RbCuH2 (Fddd) by HSE06 => computed smallest direct gap 2.51 eV, computed band-gap energy (incl. SOC) 2.49 eV
CaTi$_2$O(PO$_4$)$_2$ (No. 62) by HSE06 => computed smallest direct gap 2.26 eV
SrHg4F12 (Im-3) by r2SCAN => mean Bader effective charge Q$_B$ of Sr 1.76 e, mean Bader effective charge Q$_B$ of Hg 1.51 e, mean Bader effective charge Q$_B$ of F -0.65 e
AgBi2SbTe4 (P2/m) by r2SCAN+rVV10 => resistivity–mean free path product along the worst axis 15.0 ×10⁻¹⁶ Ω m²
K$_2$MgZr$_2$Se$_6$ (No. 12) by r2SCAN+rVV10 shifted to the HSE06 gap => refractive index n (λ → ∞) 2.55, electronic part of the relative permittivity (ε$_{el}$) 6.50, refractive index n (λ = 589 nm) 2.96, long-wavelength birefringence 0.307, Δn(589 nm) 0.619, direct-transition absorption onset at α = 1 × 10⁴ cm⁻¹ 2.45 eV
LiCuIn$_2$Se$_4$ (No. 82) by r2SCAN+rVV10 shifted to the HSE06 gap => index of refraction at 589 nm for light polarized perpendicular to the c-axis 2.93, n (E ∥ c, λ = 589 nm) 2.85
Ba$_2$NiAs$_3$ (No. 69) by r2SCAN+rVV10 => real part ε$_1$ of the complex permittivity for 633 nm light 3.9, imaginary part of the relative permittivity at 633 nm 14
δ-aluminum hydroxide by r2SCAN shifted to the HSE06 gap => direct-transition absorption onset at α = 1 × 10⁴ cm⁻¹ 7.96 eV, computed absorption onset energy minus bandgap 0.07 eV, direct-transition absorption onset at α = 10 × 10⁴ cm⁻¹ 8.60 eV, direct absorption coefficient at 589 nm 0.00 per μm, ideal solar cell efficiency for a 0.5 μm thick absorber with direct absorption only 0.0 %
ZrTaNbIr (F-43m) by r2SCAN => partial DOS of Zr 4d states at E$_F$ per eV and Zr atom 0.37, partial DOS of Ta 5d states at E$_F$ per eV and Ta atom 0.49, partial DOS of Nb 4d states at E$_F$ per eV and Nb atom 1.34, partial DOS of Ir 5d states at E$_F$ per eV and Ir atom 0.56
Mg$_2$H$_3$F (No. 63) by r2SCAN => splitting of the top two valence bands 0.11 eV
BaHgSn (No. 194) by r2SCAN => number of 5p electrons per barium atom in filled states 6.0, barium 5p band centre (filled states only, Fermi level at zero) -14.31 eV, number of 5d electrons per mercury atom in filled states 9.9, mercury 5d band centre (filled states only, Fermi level at zero) -7.95 eV, number of 5s electrons per tin atom in filled states 1.7, tin 5s band centre (filled states only, Fermi level at zero) -7.30 eV
AgCd$_2$InSe$_4$ (No. 121) by r2SCAN+rVV10 => B/G 4.03, longitudinal wave velocity 3.56 km s⁻¹, transverse elastic wave velocity v$_t$ 1.54 km s⁻¹, average speed of sound 1.74 km s⁻¹, Debye temperature 171 K, minimum lattice thermal conductivity 0.40 W/(m·K)
SrTaTeO$_6$ (No. 163) by r2SCAN => partial DOS of Sr 4d states at E$_F$ per eV and Sr atom 0.064, partial DOS of Ta 5d states at E$_F$ per eV and Ta atom 0.57, partial DOS of Te 5s states at E$_F$ per eV and Te atom 1.02, partial DOS of Te 5p states at E$_F$ per eV and Te atom 0.022, partial DOS of O 2p states at E$_F$ per eV and O atom 0.29
YBiTe (No. 129) by r2SCAN+rVV10 => average Bader volume per Y atom 16.9 Å3, average Bader volume per Bi atom 32.5 Å3, average Bader volume per Te atom 39.2 Å3
Pd$_3$Cu$_4$Ag (No. 139) by r2SCAN => real part ε$_1$ of the complex permittivity for 633 nm light -9.8, imaginary part of the relative permittivity at 633 nm 17
YTa$_3$Se$_6$ (No. 182) by r2SCAN => average Bader volume per Y atom 15.7 Å3, average Bader volume per Ta atom 14.9 Å3, average Bader volume per Se atom 27.7 Å3
CeIrAl (Pnma) by r2SCAN => unscreened plasma frequency 1.68 eV, rms electron group velocity at E$_F$ 1.49 ×10⁵ m/s, product of resistivity and mean free path 30.6 ×10⁻¹⁶ Ω m², minimum plasma frequency 1.35 eV, largest intraband plasma frequency 1.97 eV, resistivity–mean free path product along the best axis 21.0 ×10⁻¹⁶ Ω m²
Y$_5$PtTe$_4$ (No. 139) by r2SCAN+rVV10 => density of states at the Fermi level 0.45 per eV per atom
ScTi3Ir4 (P4/mmm) by r2SCAN => CIE 1976 lightness 79, redness (a*) 0.00, CIELAB b* 1, C*$_{ab}$ 1
ScRuPtSn (No. 119) by r2SCAN => D(E$_F$) with spin-orbit interaction 0.25 per eV per atom
LaSbTe (No. 139) by r2SCAN+rVV10 => electric field gradient (EFG) V$_{zz}$ at lanthanum nuclei 3.48 ×10²¹ V/m², EFG asymmetry parameter η at the La site 0.00, La quadrupolar coupling constant C$_Q$ (absolute value) 17.3 MHz, highest ν$_{NQR}$(La) 3.71 MHz, electric field gradient (EFG) V$_{zz}$ at antimony nuclei -47.4 ×10²¹ V/m², EFG asymmetry parameter η at the Sb site 0.20
Ba$_4$Ta$_2$O$_9$ (No. 15) by r2SCAN => average electron effective mass 0.80 m₀
Fe3(PO4)2·4H2O (P21/c) by r2SCAN+U => minimum H–O interatomic distance 0.98 Å, minimum P–O interatomic distance 1.54 Å, minimum Fe–O interatomic distance 2.02 Å
Mg$_8$Cu$_2$Ag (No. 12) by r2SCAN => number of 3d electrons per copper atom in filled states 9.9, copper 3d band centre (filled states only, Fermi level at zero) -3.29 eV, number of 4d electrons per silver atom in filled states 9.9, silver 4d band centre (filled states only, Fermi level at zero) -5.35 eV